* Na3SbTe3 (space group P213, no. 198): r²SCAN+rVV10 volume per atom 31 Å3/atom
* SrHgBe2F8 (space group C2/m, no. 12): r²SCAN volume per atom 13 Å3/atom
* Ba2N2At (space group C2/c): r²SCAN+rVV10 volume per atom 28 Å3/atom
* C11H12OS2 (space group P-1, no. 2): r²SCAN+rVV10 volume per atom 10 Å3/atom
* Y4AuTe3 (space group Cmmm, no. 65): r²SCAN+rVV10 volume per atom 28 Å3/atom
* SrYNiO4 (space group I4mm): r²SCAN+U volume per atom 12 Å3/atom
* SrCa(OH)2Cl2 (space group P3m1, no. 156): r²SCAN volume per atom 17 Å3/atom
* Rh2PdGa2 (space group P4/mbm, no. 127): r²SCAN volume per atom 14 Å3/atom
* Ti3Nb2MoB4 (space group Amm2, no. 38): r²SCAN volume per atom 12 Å3/atom
* AgAu7Zn2 (space group I4/mmm, no. 139): r²SCAN volume per atom 18 Å3/atom
* Zr6MnP2 (space group P-62m, no. 189): r²SCAN volume per atom 19 Å3/atom
* PdSnAs2 (space group C2/m): r²SCAN volume per atom 21 Å3/atom